[harmonic transition-state theory on RPBE//rev-vdW-DF2] reaction of adsorbed IrCl with adsorbed H to give adsorbed Ir and adsorbed HCl on the (111) surface of iridium (remark: only an estimate, as no saddle converged): log10 of the forward rate constant in s⁻¹ (200 °C, per site at unit coverages) = -9.3, log10 of the forward rate constant in s⁻¹ (300 °C, per site at unit coverages) = -5.1, log10 of the forward rate constant in s⁻¹ (400 °C, per site at unit coverages) = -2.1, log10 of the backward rate constant in s⁻¹ (300 °C, per site at unit coverages) = 13.1
[harmonic transition-state theory on rev-vdW-DF2] dissociation of adsorbed CHC into adsorbed C2 and an adsorbed H atom on Al-terminated γ-TiAl(110) (remark: this method missed its lab check on barriers): log10 of the forward rate constant in s⁻¹ (200 °C) = 1.0, log10 of the forward rate constant in s⁻¹ (300 °C) = 3.2, log10 of the forward rate constant in s⁻¹ (400 °C) = 4.7, log10 of the backward rate constant in s⁻¹ (300 °C, per site at unit coverages) = 3.9
[harmonic transition-state theory on RPBE//rev-vdW-DF2] elementary step SiH2CH3* + * → SiHCH3* + H* on Ru(0001) (remark: a bond is so stretched that an adsorbate may be little more than its pieces): log10 of the forward rate constant in s⁻¹ (200 °C) = 11.5, log10 of the forward rate constant in s⁻¹ (300 °C) = 11.7, log10 of the forward rate constant in s⁻¹ (400 °C) = 11.9, log10 of the backward rate constant in s⁻¹ (300 °C, per site at unit coverages) = 10.9
[harmonic transition-state theory on RPBE//rev-vdW-DF2] decomposition of adsorbed Ti(CH3C(CH3)O) to an adsorbed Ti atom and adsorbed CH3C(CH3)O on the Al-terminated (110) surface of Al3Ti: log10 of the forward rate constant in s⁻¹ (200 °C) = -3.8, log10 of the forward rate constant in s⁻¹ (300 °C) = -0.9, log10 of the forward rate constant in s⁻¹ (400 °C) = 1.1, log10 of the backward rate constant in s⁻¹ (300 °C, per site at unit coverages) = 9.1
[harmonic transition-state theory on optB88-vdW//rev-vdW-DF2] the reaction Sc(CH3NCH2)(N(CH3)2)2* → Sc(N(CH3)2)2* + CH3NCH2* on Al/Sc-terminated Al3Sc(111) (remark: the same calculation in rev-vdW-DF2 missed its lab check on barriers): log10 of the forward rate constant in s⁻¹ (200 °C) = 8.4, log10 of the forward rate constant in s⁻¹ (300 °C) = 9.2, log10 of the forward rate constant in s⁻¹ (400 °C) = 9.8, log10 of the backward rate constant in s⁻¹ (300 °C, per site at unit coverages) = 7.9
[harmonic transition-state theory on optB88-vdW//rev-vdW-DF2] surface dissociation step SiH2CH3* + * → SiHCH3* + H* on Co/Si-terminated CoSi2(110) (remark: the same calculation in rev-vdW-DF2 missed its lab check on barriers): log10 of the forward rate constant in s⁻¹ (200 °C) = 11.8, log10 of the forward rate constant in s⁻¹ (300 °C) = 12.1, log10 of the forward rate constant in s⁻¹ (400 °C) = 12.3, log10 of the backward rate constant in s⁻¹ (300 °C, per site at unit coverages) = 12.8
[harmonic transition-state theory on optB88-vdW//rev-vdW-DF2] reaction MoH(NH2)Cp2* + H* → Mo(NH2)Cp2* + H2* on Mo/N-terminated β-Mo2N(001) (remark: the same calculation in rev-vdW-DF2 missed its lab check on barriers; further bonds break past the saddle): log10 of the forward rate constant in s⁻¹ (200 °C, per site at unit coverages) = 0.7, log10 of the forward rate constant in s⁻¹ (300 °C, per site at unit coverages) = 3.0, log10 of the forward rate constant in s⁻¹ (400 °C, per site at unit coverages) = 4.6, log10 of the backward rate constant in s⁻¹ (300 °C, per site at unit coverages) = 7.1
[harmonic transition-state theory on RPBE//rev-vdW-DF2] H abstraction from adsorbed cyclo[CH2CH2CH2CH2CH2] giving adsorbed cyclo[CH2CH2CH2CH2CH] and adsorbed H on Si-terminated C54-TiSi2(111) (remark: the reactant is unbound in this method, so this means little): log10 of the forward rate constant in s⁻¹ (200 °C) = -5.8, log10 of the forward rate constant in s⁻¹ (300 °C) = -2.8, log10 of the forward rate constant in s⁻¹ (400 °C) = -0.7
[harmonic transition-state theory on RPBE//rev-vdW-DF2] reaction CH3NH2(a) → CH2NH2(a) + H(a) on δ-Ni2Si(100), Ni termination, b < a < c axis convention: log10 of the forward rate constant in s⁻¹ (200 °C) = 0.3, log10 of the forward rate constant in s⁻¹ (300 °C) = 2.4, log10 of the forward rate constant in s⁻¹ (400 °C) = 3.8, log10 of the backward rate constant in s⁻¹ (300 °C, per site at unit coverages) = 8.8, log10 of the reaction probability per collision from the gas (300 °C) = -7.2
[harmonic transition-state theory on RPBE//rev-vdW-DF2] Al(CH3CH(CH2)CH3)3* + Ta(CH3)3Cl2* → Al(CH3CH(CH2)CH3)3Cl* + Ta(CH3)3Cl* on the Al-terminated Al3Ta(110) surface (remark: an adsorbed state has a lower form, perhaps behind a barrier; a lower minimum lies just before the saddle): log10 of the forward rate constant in s⁻¹ (200 °C, per site at unit coverages) = 5.3, log10 of the forward rate constant in s⁻¹ (300 °C, per site at unit coverages) = 6.2, log10 of the forward rate constant in s⁻¹ (400 °C, per site at unit coverages) = 6.8
[harmonic transition-state theory on rev-vdW-DF2] fragmentation of adsorbed CCHCHCHCC into CHCHCHC and C2 adspecies on Al-terminated RuAl(100) (remark: this method missed its lab check on barriers): log10 of the forward rate constant in s⁻¹ (200 °C) = 4.9, log10 of the forward rate constant in s⁻¹ (300 °C) = 6.5, log10 of the forward rate constant in s⁻¹ (400 °C) = 7.6, log10 of the backward rate constant in s⁻¹ (300 °C, per site at unit coverages) = 10.2
[harmonic transition-state theory on r2SCAN+rVV10//rev-vdW-DF2] elementary step SiHF3* + * → SiF3* + H* on Rh(211) (remark: the same calculation in rev-vdW-DF2 missed its lab check on barriers; the path may rise further; it probably has a faster way to split; only an estimate, as no saddle converged; the slab's lower magnetic state isn't used): log10 of the forward rate constant in s⁻¹ (200 °C) = 11.4, log10 of the forward rate constant in s⁻¹ (300 °C) = 11.6, log10 of the forward rate constant in s⁻¹ (400 °C) = 11.7, log10 of the backward rate constant in s⁻¹ (300 °C, per site at unit coverages) = -2.7, log10 of the reaction probability per collision from the gas (300 °C) = -0.7
[harmonic transition-state theory on rev-vdW-DF2] CNH2* → NH2* + C* on Mo(321) (remark: this method missed its lab check on barriers): log10 of the forward rate constant in s⁻¹ (200 °C) = 4.9, log10 of the forward rate constant in s⁻¹ (300 °C) = 6.4, log10 of the forward rate constant in s⁻¹ (400 °C) = 7.5, log10 of the backward rate constant in s⁻¹ (300 °C, per site at unit coverages) = -3.8
[harmonic transition-state theory on optB88-vdW//rev-vdW-DF2] surface reaction cyclo[CH(SiI2)CHCHCHCH](ads) → cyclo[CH(SiI)CHCHCHCH](ads) + I(ads) on CoSi(100) with mixed Co/Si termination (remark: the same calculation in rev-vdW-DF2 missed its lab check on barriers; a bond is so stretched that an adsorbate may be little more than its pieces): log10 of the forward rate constant in s⁻¹ (200 °C) = 8.6, log10 of the forward rate constant in s⁻¹ (300 °C) = 9.3, log10 of the forward rate constant in s⁻¹ (400 °C) = 9.7
[harmonic transition-state theory on optB88-vdW//rev-vdW-DF2] surface reaction SiHBr3(a) → SiBr3(a) + H(a) on the Si termination of hexagonal MoSi2(10-11) (remark: the same calculation in rev-vdW-DF2 missed its lab check on barriers; DFT didn't follow the whole path): log10 of the forward rate constant in s⁻¹ (200 °C) = 9.5, log10 of the forward rate constant in s⁻¹ (300 °C) = 10.0, log10 of the forward rate constant in s⁻¹ (400 °C) = 10.4, log10 of the reaction probability per collision from the gas (300 °C) = -1.6
[harmonic transition-state theory on optB88-vdW//rev-vdW-DF2] Si3H8_ads → SiH3SiHSiH3_ads + H_ads on silicon-terminated Mo3Si(110) (remark: the same calculation in rev-vdW-DF2 missed its lab check on barriers; it probably has a faster way to split): log10 of the forward rate constant in s⁻¹ (200 °C) = 8.4, log10 of the forward rate constant in s⁻¹ (300 °C) = 9.2, log10 of the forward rate constant in s⁻¹ (400 °C) = 9.9, log10 of the reaction probability per collision from the gas (300 °C) = 0.0
[harmonic transition-state theory on r2SCAN+rVV10//rev-vdW-DF2] Al(Me-amd)(CH3)* → Al(Me-amd)* + CH3* on the Al/Co-terminated CoAl(110) surface, Me-amd: N,N'-dimethylacetamidinate (remark: the same calculation in rev-vdW-DF2 missed its lab check on barriers; the slab's lower magnetic state isn't used): log10 of the forward rate constant in s⁻¹ (200 °C) = 11.8, log10 of the forward rate constant in s⁻¹ (300 °C) = 12.0, log10 of the forward rate constant in s⁻¹ (400 °C) = 12.2, log10 of the backward rate constant in s⁻¹ (300 °C, per site at unit coverages) = 7.4
[harmonic transition-state theory on rev-vdW-DF2] dissociation of adsorbed CH3Cl to adsorbed CH3 and Cl on Sc/Si-terminated ScSi(010) (unit cell with c < a < b) (remark: this method missed its lab check on barriers; the program warned about an electronic state): log10 of the forward rate constant in s⁻¹ (200 °C) = 11.7, log10 of the forward rate constant in s⁻¹ (300 °C) = 11.8, log10 of the forward rate constant in s⁻¹ (400 °C) = 11.9, log10 of the backward rate constant in s⁻¹ (300 °C, per site at unit coverages) = -11.7
[harmonic transition-state theory on optB88-vdW//rev-vdW-DF2] reaction CH3NH2* → CH3* + NH2* on Si-terminated IrSi(011) (axes b < a < c) (remark: the same calculation in rev-vdW-DF2 missed its lab check on barriers): log10 of the forward rate constant in s⁻¹ (200 °C) = -4.9, log10 of the forward rate constant in s⁻¹ (300 °C) = -1.7, log10 of the forward rate constant in s⁻¹ (400 °C) = 0.6, log10 of the backward rate constant in s⁻¹ (300 °C, per site at unit coverages) = -9.8, log10 of the reaction probability per collision from the gas (300 °C) = -5.8
[harmonic transition-state theory on RPBE//rev-vdW-DF2] ligand-loss step Ir(cyclo[CH2CH2CHCHCH2CHCHCH])(ad) → cyclo[CH2CH2CHCHCH2CHCHCH](ad) + Ir(ad) on the Al/Ir-terminated (110) facet of IrAl: log10 of the forward rate constant in s⁻¹ (200 °C) = -15.9, log10 of the forward rate constant in s⁻¹ (300 °C) = -10.7, log10 of the forward rate constant in s⁻¹ (400 °C) = -7.1, log10 of the backward rate constant in s⁻¹ (300 °C, per site at unit coverages) = 5.0
[harmonic transition-state theory on r2SCAN+rVV10//rev-vdW-DF2] surface dissociation step NH2CH2CH2NH2* + * → NH2CH2CH2NH* + H* on Al/Ni-terminated NiAl(110) (remark: the same calculation in rev-vdW-DF2 missed its lab check on barriers): log10 of the forward rate constant in s⁻¹ (200 °C) = 5.4, log10 of the forward rate constant in s⁻¹ (300 °C) = 6.7, log10 of the forward rate constant in s⁻¹ (400 °C) = 7.6, log10 of the backward rate constant in s⁻¹ (300 °C, per site at unit coverages) = 4.2, log10 of the reaction probability per collision from the gas (300 °C) = 0.0
[harmonic transition-state theory on r2SCAN+rVV10//rev-vdW-DF2] elementary step CHCHCHCHCH* + * → CHCHCHCHC* + H* on Co(0001) (remark: the same calculation in rev-vdW-DF2 missed its lab check on barriers): log10 of the forward rate constant in s⁻¹ (200 °C) = 6.6, log10 of the forward rate constant in s⁻¹ (300 °C) = 7.8, log10 of the forward rate constant in s⁻¹ (400 °C) = 8.7, log10 of the backward rate constant in s⁻¹ (300 °C, per site at unit coverages) = 8.3
[harmonic transition-state theory on RPBE//rev-vdW-DF2] Zn(C2H5)(hfac)* dissociation to Zn(C2H5)* + hfac* on the (111) face of copper, hfac: hexafluoroacetylacetonate (remark: the reactant is unbound in this method, so this means little): log10 of the forward rate constant in s⁻¹ (200 °C) = 10.4, log10 of the forward rate constant in s⁻¹ (300 °C) = 10.8, log10 of the forward rate constant in s⁻¹ (400 °C) = 11.1
[harmonic transition-state theory on RPBE//rev-vdW-DF2] Ta(CH3)Cl(ads) → Ta(CH3)(ads) + Cl(ads) on ε-TaN(10-11) (N termination): log10 of the forward rate constant in s⁻¹ (200 °C) = 6.7, log10 of the forward rate constant in s⁻¹ (300 °C) = 8.0, log10 of the forward rate constant in s⁻¹ (400 °C) = 8.9, log10 of the backward rate constant in s⁻¹ (300 °C, per site at unit coverages) = 7.4
[harmonic transition-state theory on RPBE//rev-vdW-DF2] the reaction SiICH2CHCH2* → CH2CHCH2* + SiI* on Si-terminated MnP-type RhSi(011) (axes b < a < c): log10 of the forward rate constant in s⁻¹ (200 °C) = 6.2, log10 of the forward rate constant in s⁻¹ (300 °C) = 7.6, log10 of the forward rate constant in s⁻¹ (400 °C) = 8.7, log10 of the backward rate constant in s⁻¹ (300 °C, per site at unit coverages) = 5.7
[harmonic transition-state theory on r2SCAN+rVV10//rev-vdW-DF2] fragmentation of adsorbed CH3CH(CH3)NC(CH2)NCH(CH3)CH3 into CH3CH(CH3)NCCH2 and CH3CH(CH3)N adspecies on Si-terminated NiSi2(111) (remark: the same calculation in rev-vdW-DF2 missed its lab check on barriers): log10 of the forward rate constant in s⁻¹ (200 °C) = 2.7, log10 of the forward rate constant in s⁻¹ (300 °C) = 4.6, log10 of the forward rate constant in s⁻¹ (400 °C) = 6.0, log10 of the backward rate constant in s⁻¹ (300 °C, per site at unit coverages) = 10.6
[harmonic transition-state theory on RPBE//rev-vdW-DF2] Langmuir–Hinshelwood step H2O* + O* → 2 OH* on the Si termination of TaSi2(10-12) (remark: the surface itself rearranges): log10 of the forward rate constant in s⁻¹ (200 °C, per site at unit coverages) = 10.3, log10 of the forward rate constant in s⁻¹ (300 °C, per site at unit coverages) = 10.5, log10 of the forward rate constant in s⁻¹ (400 °C, per site at unit coverages) = 10.7